Computed values

a-Al2O3 (7.2 OH/nm²), inhibitor layer of octylphosphonic acid (bound by OctPO3H2 → OctPO3H2*), 1.11 nm² supercell
functional: ωB97M-V//r²SCAN+rVV10
remark: r2SCAN+rVV10 missed its lab check on layers' densities and losses; one patch of a glass that a learned potential made; some protons have moved; the slab has a lower form
θ_sat, until sites run out or further molecules gain over 0.8 eV less than the first: 4.5 molecules per nm²

a free-standing (100) film of 8 cation layers cut from tetragonal (P42/nmc) HfO2, indexed on a 3.6 × 3.6 × 5.2 Å cell, with 2 × (O replaced by 2 F) on each face per 37 Å² cell
functional: PBEsol on r²SCAN+rVV10 geometries
remark: not checked against measurements; it may have no barrier to the lower form; only metastable
surface energy per unit area (mean of both faces, relative to the crystal and free HF and H2O at 0 K): -0.37 J/m2
E_form referenced to monoclinic P21/c bulk and free molecular HF and H2O at 0 K: 29.8 meV per cation
vacuum-level difference ΔE_vac between the two sides (absolute value): 0.00 eV

polar o-Hf0.5Zr0.5O2 with 6.25% of the cations replaced by Ti, (001) film, 0% biaxial strain, one Hf15Zr15Ti2O64 SQS, lowest-barrier unconstrained switching path found, 32 f.u.
functional: PBEsol
remark: not checked against measurements
polarisation switching barrier: 30.1 meV per formula unit

bare monoclinic ZrO2(-111), surface O atom (bonded to 2 Zr, and to Hf of the adsorbate; 0.1 Å above the adsorbate-free surface's top heavy atom) beside the adsorbed product of the step HfCl4 → HfCl3* + Cl*, coverage 0.75 per nm²
functional: r²SCAN ΔSCF on r²SCAN+rVV10 geometries
remark: its lab check passed, but had no case like this; the product may have lower forms
O 1s core-electron binding energy (CEBE) from the adsorbate-free substrate's vacuum level on a scale anchored to one measured line: 535.40 eV
O 1s binding energy shift relative to the substrate peak: 0.25 eV
O 1s core-level shift excluding final-state screening, relative to the same line of the substrate: 0.08 eV
ΔBE_final(O 1s) vs. substrate peak: 0.17 eV

gaseous V(NH2)⁻, anion of: amidovanadium
functional: ωB97M-V//ωB97X-D3(BJ)
ground-state spin multiplicity (2S + 1): 4

TiN(100) (clean surface), reaction Mo(C6H6)2 → C12H11Mo* + H* (by C-H scission, with the H going to the surface's N), 1.16 nm² supercell
functional: r²SCAN+rVV10
remark: this method missed its lab check on barriers; a structure isn't fully relaxed
transition-state energy referenced to the reactants at infinite separation: 0.25 eV

gas-phase dissociation tBuOH → OtBu + H, parent molecule: tert-butanol
functional: PBE0-D3(BJ)//ωB97X-D3(BJ)
remark: not checked against measurements
D_0: 4.29 eV

N2 on NH-precovered Rh(111) (7.9 NH/nm²), surface cell area 1.01 nm²
functional: rev-vdW-DF2
adsorbate net charge from Bader charge analysis: -0.29 e
change in work function due to adsorption: 0.39 eV
wavenumber of the stiffest harmonic adsorbate mode: 2083 cm⁻¹

the aqueous equilibrium [Co(H2O)6]²⁺ + C7H6N2 ⇌ [Co(C7H6N2)(H2O)5]²⁺ + H2O, ligand, in any protonation state: benzimidazole
functional: r²SCAN-D4/SMD//B3LYP-D4 with 12 explicit outer waters
remark: the same calculation in ωB97M-V/SMD missed its lab check; the method's mean absolute error on like measurements is 1.9 log units
log K for binding at 25 °C: 3.6

polar orthorhombic (Pca21) Hf0.5Zr0.5O2, (111) film at 0% biaxial strain, one quasi-random Hf16Zr16O64 cell
functional: PBEsol
remark: not checked against measurements
lattice constant a: 5.241 Å
b-axis length: 5.035 Å
cell length c: 5.056 Å

amorphous InGaZnO4 of low density (5.24 g/cm³), Ga atom (bonded to 4 O at 1.82 to 1.91 Å), defect-free, quenched sample 2
functional: LAK on r²SCAN geometries
remark: such values missed their lab check; a learned potential made the glass
C_Q (e²qQ/h) of ⁷¹Ga: 16.3 MHz

third intermediate in the aqueous cleavage of the Sn-O bond of Sn(CH3)(OH)2-OSn(OH)2CH3 (a cluster model of a tin-oxo resist) by HF2⁻ with NH4⁺, 3 further explicit waters, etchant at 1 mol/L, its parts already together, a path on which the metal first binds the new group; at this point: with the bond whole and a new group other than water on the metal
functional: ωB97M-V/SMD//B3LYP-D4
Sn–O(leaving group) Wiberg bond index: 0.33
intrinsic atomic orbital partial charge on the central tin atom: 1.88 e
partial charge on the leaving oxygen from intrinsic atomic orbital analysis: -0.89 e